| crystal | symmetry | theory | net spin moment [μB/atom] |
|---|---|---|---|
| Cl1 F3 Th1 | Cmcm | HSE06 | 0.00 |
| SiH2F2 | Fmm2 | optB86b-vdW | 0.00 |